DFT results

Within scalar-relativistic Hartree-Fock, an isolated pair of neutral Al and Cr atoms (lowest electronic state found, spin-unrestricted) (remark: unlike r2SCAN's) is found to have a N_α − N_β at R = 0.35 Å of 3, a N_α − N_β at R = 0.4 Å of 3, a N_α − N_β at R = 0.9 Å of 5, a N_α − N_β at R = 1.4 Å of 5, a N_α − N_β at R = 1.5 Å of 5 and a N_α − N_β at R = 1.6 Å of 5. The reaction O-H* + (O)2MoF4* → (O)3MoF3* + HF (later ligand exchange; following O-H* + MoF6 → O-MoF5* + HF and then O-H* + O-MoF5* → (O)2MoF4* + HF; the grafted Mo is bonded to two O and one OH of the surface) on hydroxylated α-Al2O3(0001), with 15.3 bridging OH per nm² (1.37 nm² cell) was studied in rev-vdW-DF2//r²SCAN+rVV10 (remark: not checked against measurements), where its energy of reaction to the separated products equals 0.86 eV, its overall reaction energy to separated products, best site found equals -0.11 eV, its reaction energy ΔE before by-product desorption, products adsorbed equals 0.24 eV and its E_des of the gaseous product equals 0.61 eV. Within r²SCAN+rVV10, a Mo atom (in Cl4HMoO; bonded to O and 4 Cl, and to O of the surface) of the adsorbed product of the step O-H* + MoOCl4 → O-MoCl4(OH)* on α-cristobalite SiO2(101) slab with single (Q3) silanols at a coverage of 4.9 nm⁻² (coverage 0.61 × 10¹⁴ cm⁻²) (remark: the product may have lower forms) is found to have a Mo–O bond length of 1.81 Å, a shortest Mo-Cl bond distance of 2.28 Å, a maximum Mo–Cl bond length of 2.46 Å, a d(Mo–O_surf) of 1.87 Å and a Δz above the uppermost heavy atom of the adsorbate-free surface of 1.5 Å. An O atom (bonded to 3 In and 1 Ga; 3.87 Å from the defect) at an O vacancy holding one H (charge +1; as H on metal; the missing O was bonded to 1 In and 3 Ga; nearest metals Ga at 2.1 Å, Ga at 2.1 Å, In at 2.2 Å, Ga at 2.4 Å and Ga at 3.2 Å) in amorphous In-Ga oxide (In:Ga = 1:2) was studied in LAK on r²SCAN geometries (remark: such values missed their lab check; a learned potential made the glass), where its oxygen-17 quadrupolar coupling C_Q equals 1.77 MHz. AlHBr2(a) → AlHBr(a) + Br(a) on Al3Sc(111)-Al/Sc was studied in optB88-vdW//rev-vdW-DF2 (remark: this method puts whole depositions too far uphill), where its Δ_rE for separately adsorbed species equals -0.25 eV. the third transition state in the aqueous cleavage of the Si-N bond of Si(NH2)3-NHSiH3 (a cluster model of silicon nitride) by H3PO4 with H3O⁺ (3 further explicit waters, etchant at 1 mol/L, its parts already together, associative path; at this point: Si-O forms) was studied in B3LYP-D4/C-PCM, where its Si–N(leaving group) distance equals 1.706 Å, its absolute value of the imaginary frequency equals 61 1/cm, its Si-O distance (forming bond) equals 2.970 Å and its angle between the incoming and leaving groups at the reaction center equals 179 °. O interstitial in amorphous In-Ga-Zn-O (In:Ga:Zn = 1:1:4) (at a site where it rests at charge 0 as a peroxide ion, with O bonded to Zn at 1.94 Å, Zn at 2.02 Å, Zn at 2.26 Å, and O bonded to In at 2.11 Å, In at 2.19 Å) was studied in DD-PBE0 (remark: a learned potential made the glass; not checked against measurements, and a related check on crystals missed; one site in one model), where its (0/2-) CTL below the CBM equals 1.14 eV and its (0/2-) CTL above the VBM equals 2.12 eV. Within ωB97M-V//r²SCAN+rVV10, SiMe3(OMe) adsorbed on Si(100)-(2×1), with one OH and one H on each dimer, and every OH on the same side of the row (coverage 0.85 per nm², intact) (remark: not checked against measurements) is found to have a ΔE_ads (negative means binding) of -0.71 eV. Within LAK on r²SCAN+rVV10 geometries, 2H-WS2 (P63/mmc) with 6.25% of the S atoms replaced by Br (2.3×10²¹ cm⁻³) (layered bulk, neutral dopants in a periodic supercell, undoped r2SCAN+rVV10 lattice parameters, without SOC) (remark: not checked against measurements) is found to have an energy shift on doping of the lowest component of the split conduction band minimum of -0.455 eV, a spectral weight of the lowest level of the split conduction band edge of 25 %, a ΔE_C on doping, 2nd-lowest sublevel of the split edge of -0.214 eV, a spectral weight of the second-lowest level formed by splitting of the conduction band edge E_c of 28 %, a doping-induced shift of the third-lowest sublevel of the split conduction band edge of -0.103 eV and a spectral weight of the third-lowest level into which the conduction band edge splits of 30 %. the aqueous cleavage of the Si-N bond of Si(NHSiH3)3-NH2 (a cluster model of silicon nitride) by HF2⁻ with NH4⁺ (3 further explicit waters, etchant at 1 mol/L, its parts already together, associative path) was studied in PBE0-D3(BJ)/SMD//B3LYP-D4 (remark: this method missed its lab check), where its relative Gibbs energy of the pre-reactive complex (25 °C, separated reactants as zero) equals -8.3 kJ mol⁻¹, its ΔG of TS1 for Si-F bond formation at 25 °C with respect to the separate reactants equals 34.5 kJ mol⁻¹, its G_rel of the intermediate (adduct, 25 °C, separated reactants as reference) equals -25.2 kJ mol⁻¹, its G(TS2) − G(separated reactants) for the Si–N bond-breaking step at 25 °C equals -3.9 kJ mol⁻¹ and its ΔG(separated reactants → product complex) at 25 °C equals -36.7 kJ mol⁻¹. Within transition-state theory on r²SCAN+rVV10, a fluorine adatom on ruthenium (0001) (remark: this method missed its lab check on barriers; the program warned about an electronic state; only a scale, as the barrier is under 3 kT) is found to have a per-path rate constant for hopping in the lowest-barrier direction at 100 °C of 1.8e+11 s⁻¹, a per-path rate constant for hopping in the lowest-barrier direction at 250 °C of 4.2e+11 s⁻¹ and a per-path rate constant for hopping in the lowest-barrier direction at 400 °C of 6.7e+11 s⁻¹. Within r²SCAN-D4/SMD//B3LYP-D4, the aqueous cleavage of the Si-N bond of Si(OH)-NH at a corner of the cage Si4(NH)6, whose other corners bear H (a cluster model of silicon nitride) by water (direct reaction in pure water with 3 more waters included explicitly, no intermediate adduct) (remark: this method missed its lab check) is found to have a relative Gibbs energy of the pre-reactive complex (25 °C, separated reactants as zero) of -2.4 kJ mol⁻¹, a ΔG‡ relative to separated reactants (Si-O forming, Si-N breaking, 25 °C) of 46.2 kJ mol⁻¹ and a ΔG(separated reactants → product complex) at 25 °C of -99.1 kJ mol⁻¹. the gas-phase reaction SiI3OCH(CH2N(CH3)2)(CH3) → SiI2OCH(CH2N(CH3)2)(CH3) + I was studied in CCSD(T)//PBE0-D3(BJ), where its Δ_rH(298 K) equals 253.7 kJ mol⁻¹. Within r²SCAN-D4//PBE0-D3(BJ), the gas-phase reaction PbH2 → Pb + H2 (remark: not checked against measurements; spin-orbit coupling is treated only roughly) is found to have a ΔH_rxn at 298 K of -44.3 kJ mol⁻¹. Within r²SCAN-D4//PBE0-D3(BJ), the gas-phase reaction SiBr3I → SiBr3 + I is found to have a Δ_rH(298 K) of 268.7 kJ mol⁻¹. an isolated neutral As–Re atom pair (energies in the center-of-mass system, collision at zero impact parameter, lowest state found) was studied in scalar-relativistic MP2 (remark: not checked against measurements), where its distance of closest approach at 1000 eV equals 0.670 Å. A Sb-for-Ga substitution (SbGa) in wurtzite GaN (charge +1, spin 1/2, about C3v symmetry, nucleus: Ga with 4 N at 1.93 to 1.97 Å, 5.16 Å from the atom with the most spin, mean of 3 alike) was studied in r²SCAN on HSE06 geometries, where its C_Q(⁶⁹Ga) equals 15.8 MHz and its spin-up minus spin-down electron count in the atom's Voronoi cell equals 0.005 electrons. the reaction HCO* → CO* + H* on Ni-terminated δ-Ni2Si(100) (axes b < a < c) was studied in RPBE//rev-vdW-DF2 (remark: not checked against measurements), where its Δ_rE for separately adsorbed species equals -0.96 eV. gaseous RhF(OH) (name: fluoro(hydroxo)rhodium) was studied in ωB97M-V//ωB97X-D3(BJ) (remark: the doublet is spin-contaminated, so the true gap may differ much), where its electronic energy difference E(doublet) − E(quartet) equals 0.37 eV. Within r²SCAN+rVV10, an adatom of H on free-standing monolayer MoS2 (2H) under 4% biaxial tension is found to have a ground-state charge for electron chemical potential at midgap of 1 e. Within DFT-LDA, Si-alloyed polar Pca2₁ Hf0.5Zr0.5O2 with Si on 6.25% of cation sites (Hf15Zr15Si2O64 SQS (one configuration), (111) film, in-plane strain -2% biaxial, single domain, long axis labelled 1, polarization axis labelled 3 with its sense taken from the fluorite parent) (remark: not checked against measurements) is found to have a 33 component of the piezoelectric stress tensor e of -2.61 C/m², a 31 component of the piezoelectric stress tensor e of -1.05 C/m², a 32 component of the piezoelectric stress tensor e of -2.03 C/m², a 15 component of the piezoelectric stress tensor e of -0.15 C/m² and a 24 component of the piezoelectric stress tensor e of 1.28 C/m². A Si atom (bonded to N of the surface) of reacted SiCl4 (split into Si (on N) and 4 × Cl (on Ta)) on uncovered, distorted (100) face of TaN in its cubic phase (coverage 0.65 × 10¹⁴ cm⁻²) was studied in PBEsol ΔSCF on r²SCAN+rVV10 geometries (remark: not checked against measurements; the thin slab distorts; the surface is metastable, as it has a lower form; the slab is probably too thin, so it may be 0.4 eV off; other products may be lower), where its Si 2p3/2 binding energy shift relative to Si bonded to 4 Cl in gas-phase SiCl4, with the work function of the adsorbate-free surface added equals -5.24 eV. A surface Hf atom (bonded to 4 O and 2 F, and to O of the adsorbate; 1.0 Å below the adsorbate-free surface's top heavy atom) beside intact adsorbed MeOH on fluorinated m-HfO2(001) with 7.6 bridging F/nm² (coverage 0.95 × 10¹⁴ cm⁻²) was studied in HSE06 ΔSCF on r²SCAN+rVV10 geometries (remark: its lab check passed, but had no case like this; one of several forms of this termination; the surface is metastable, as it has a lower form; less sure for a transition metal in a compound), where its E_B(Hf 4f7/2) − E_B(substrate Hf 4f7/2) equals 0.16 eV. the gas-phase ion-pair formation e⁻ + Si(GeH3)(OMe)3 → Si(GeH3)(OMe)2⁺ + OCH3⁻ + e⁻ was studied in ωB97M-V//ωB97X-D3(BJ) (remark: not checked against measurements), where its thermochemical threshold at 0 K equals 9.44 eV.